Calculated properties

decomposition of SiH4* to SiH3* + H* over silicon-terminated C54 TiSi2(111) with additional preadsorbed silicon (8.8 atoms/nm²), supercell area of 1.36 nm² by harmonic transition-state theory on optB88-vdW//rev-vdW-DF2 (remark: the same calculation in rev-vdW-DF2 missed its lab check on clean surfaces' barriers) => decadic logarithm of the forward rate coefficient in s⁻¹ at 200 °C 1.4, decadic logarithm of the forward rate coefficient in s⁻¹ at 300 °C 3.2, decadic logarithm of the forward rate coefficient in s⁻¹ at 400 °C 4.4, 300 °C reverse rate constant per site at unit coverages, log10(k/s⁻¹) 0.1, log10 of the reactive uptake coefficient per gas-surface collision at T = 300 °C -8.3
elementary step Al(CH3)3Br* → Al(CH3)3* + Br* at the Al/Sc-terminated (111) surface of Al3Sc by harmonic transition-state theory on rev-vdW-DF2 (remark: this method missed its lab check on barriers; an adsorbate has partly split) => decadic logarithm of the forward rate coefficient in s⁻¹ at 200 °C 11.8, decadic logarithm of the forward rate coefficient in s⁻¹ at 300 °C 12.0, decadic logarithm of the forward rate coefficient in s⁻¹ at 400 °C 12.0
HBr* → Br* + H* on W(110) by harmonic transition-state theory on optB88-vdW//rev-vdW-DF2 (remark: the same calculation in rev-vdW-DF2 missed its lab check on barriers; the saddle is mainly another motion than the bond's breaking) => decadic logarithm of the forward rate coefficient in s⁻¹ at 200 °C 11.9, decadic logarithm of the forward rate coefficient in s⁻¹ at 300 °C 11.9, decadic logarithm of the forward rate coefficient in s⁻¹ at 400 °C 12.0, 300 °C reverse rate constant per site at unit coverages, log10(k/s⁻¹) -8.2, log10 of the reactive uptake coefficient per gas-surface collision at T = 300 °C 0.0
reaction AlH2(EtCp)* → AlH2* + (EtCp)* on Al/Co-terminated CoAl(110) by harmonic transition-state theory on optB88-vdW//rev-vdW-DF2 (remark: the same calculation in rev-vdW-DF2 missed its lab check on barriers; the saddle has no imaginary mode on a rigid slab) => decadic logarithm of the forward rate coefficient in s⁻¹ at 200 °C 7.0, decadic logarithm of the forward rate coefficient in s⁻¹ at 300 °C 8.1, decadic logarithm of the forward rate coefficient in s⁻¹ at 400 °C 8.9, 300 °C reverse rate constant per site at unit coverages, log10(k/s⁻¹) 7.2, log10 of the reactive uptake coefficient per gas-surface collision at T = 300 °C 0.0
SiHOC(CH3)(CHC(CH3)(O))* → acac* + SiH* on Ru(10-11), acac: acetylacetonate by harmonic transition-state theory on r2SCAN+rVV10//rev-vdW-DF2 (remark: the same calculation in rev-vdW-DF2 missed its lab check on barriers) => decadic logarithm of the forward rate coefficient in s⁻¹ at 200 °C 9.0, decadic logarithm of the forward rate coefficient in s⁻¹ at 300 °C 9.6, decadic logarithm of the forward rate coefficient in s⁻¹ at 400 °C 10.1, 300 °C reverse rate constant per site at unit coverages, log10(k/s⁻¹) 0.1
*SiClCH3 → *CH3 + *SiCl on the Si-terminated (112) facet of tetragonal-phase MoSi2 by harmonic transition-state theory on r2SCAN+rVV10//rev-vdW-DF2 (remark: the same calculation in rev-vdW-DF2 missed its lab check on barriers) => decadic logarithm of the forward rate coefficient in s⁻¹ at 200 °C -0.9, decadic logarithm of the forward rate coefficient in s⁻¹ at 300 °C 1.4, decadic logarithm of the forward rate coefficient in s⁻¹ at 400 °C 3.1
dissociation of adsorbed AlF2I into adsorbed AlFI and an adsorbed F atom on Al-terminated γ-TiAl(110) by harmonic transition-state theory on RPBE//rev-vdW-DF2 => decadic logarithm of the forward rate coefficient in s⁻¹ at 200 °C 6.9, decadic logarithm of the forward rate coefficient in s⁻¹ at 300 °C 8.0, decadic logarithm of the forward rate coefficient in s⁻¹ at 400 °C 8.8, 300 °C reverse rate constant per site at unit coverages, log10(k/s⁻¹) 11.3, log10 of the reactive uptake coefficient per gas-surface collision at T = 300 °C 0.0
H-transfer step from adsorbed CHCO to the Cu(111) surface, CHCO* → CCO* + H* by harmonic transition-state theory on r2SCAN+rVV10//rev-vdW-DF2 (remark: the same calculation in rev-vdW-DF2 missed its lab check on barriers) => decadic logarithm of the forward rate coefficient in s⁻¹ at 200 °C 5.1, decadic logarithm of the forward rate coefficient in s⁻¹ at 300 °C 6.5, decadic logarithm of the forward rate coefficient in s⁻¹ at 400 °C 7.4, 300 °C reverse rate constant per site at unit coverages, log10(k/s⁻¹) 5.0
NCCN(a) → 2 CN(a) over Ir(111) by harmonic transition-state theory on rev-vdW-DF2 (remark: this method missed its lab check on barriers) => decadic logarithm of the forward rate coefficient in s⁻¹ at 200 °C 4.8, decadic logarithm of the forward rate coefficient in s⁻¹ at 300 °C 6.2, decadic logarithm of the forward rate coefficient in s⁻¹ at 400 °C 7.1, 300 °C reverse rate constant per site at unit coverages, log10(k/s⁻¹) 1.2
reaction Ni(acac)2* → Ni(CH3C(O)CHC(CH2)O)(acac)* + H* on Si-terminated NiSi2(111), acac: acetylacetonate by harmonic transition-state theory on RPBE//rev-vdW-DF2 (remark: a lower path, on which other bonds change too, may exist; the barrier may be too low, as DFT didn't follow the whole path; the reactant is unbound in this method, so this means little) => decadic logarithm of the forward rate coefficient in s⁻¹ at 200 °C -7.3, decadic logarithm of the forward rate coefficient in s⁻¹ at 300 °C -4.2, decadic logarithm of the forward rate coefficient in s⁻¹ at 400 °C -2.1
dissociation of surface-bound cyclo[CH(SiCl2)CHCHCHCH] into cyclo[CH(SiCl)CHCHCHCH]* and Cl* on CoSi2(111) terminated by Si by harmonic transition-state theory on RPBE//rev-vdW-DF2 => decadic logarithm of the forward rate coefficient in s⁻¹ at 200 °C 10.4, decadic logarithm of the forward rate coefficient in s⁻¹ at 300 °C 10.9, decadic logarithm of the forward rate coefficient in s⁻¹ at 400 °C 11.3, 300 °C reverse rate constant per site at unit coverages, log10(k/s⁻¹) 10.7
CNH2* → CNH* + H* on the Al-terminated Al3Ta(110) surface by harmonic transition-state theory on optB88-vdW//rev-vdW-DF2 (remark: the same calculation in rev-vdW-DF2 missed its lab check on barriers) => decadic logarithm of the forward rate coefficient in s⁻¹ at 200 °C 2.3, decadic logarithm of the forward rate coefficient in s⁻¹ at 300 °C 4.3, decadic logarithm of the forward rate coefficient in s⁻¹ at 400 °C 5.7
H-transfer step from adsorbed HCOOH to the Mo(111) surface, HCOOH* → COOH* + H* by harmonic transition-state theory on optB88-vdW//rev-vdW-DF2 (remark: the same calculation in rev-vdW-DF2 missed its lab check on barriers) => decadic logarithm of the forward rate coefficient in s⁻¹ at 200 °C 9.0, decadic logarithm of the forward rate coefficient in s⁻¹ at 300 °C 9.7, decadic logarithm of the forward rate coefficient in s⁻¹ at 400 °C 10.2, 300 °C reverse rate constant per site at unit coverages, log10(k/s⁻¹) 5.9, log10 of the reactive uptake coefficient per gas-surface collision at T = 300 °C 0.0
CH2CCHCCH* → CH2CCHC* + CH* on Al-terminated θ-CuAl2(001) by harmonic transition-state theory on RPBE//rev-vdW-DF2 => decadic logarithm of the forward rate coefficient in s⁻¹ at 200 °C 0.0, decadic logarithm of the forward rate coefficient in s⁻¹ at 300 °C 2.3, decadic logarithm of the forward rate coefficient in s⁻¹ at 400 °C 4.0, log10 of the reactive uptake coefficient per gas-surface collision at T = 300 °C 0.0
dissociation of adsorbed Ta(HBr)NBr3 to adsorbed TaNBr3 and HBr on N-terminated ε-TaN(10-11) by harmonic transition-state theory on r2SCAN+rVV10//rev-vdW-DF2 (remark: the same calculation in rev-vdW-DF2 missed its lab check on barriers; the saddle has no imaginary mode on a rigid slab) => decadic logarithm of the forward rate coefficient in s⁻¹ at 200 °C 5.8, decadic logarithm of the forward rate coefficient in s⁻¹ at 300 °C 7.0, decadic logarithm of the forward rate coefficient in s⁻¹ at 400 °C 7.9, 300 °C reverse rate constant per site at unit coverages, log10(k/s⁻¹) -1.6
the reaction CH2NH2* → CH2NH* + H* on Al/Ni-terminated NiAl(110) by harmonic transition-state theory on RPBE//rev-vdW-DF2 => decadic logarithm of the forward rate coefficient in s⁻¹ at 200 °C 3.0, decadic logarithm of the forward rate coefficient in s⁻¹ at 300 °C 4.8, decadic logarithm of the forward rate coefficient in s⁻¹ at 400 °C 6.0, 300 °C reverse rate constant per site at unit coverages, log10(k/s⁻¹) 5.9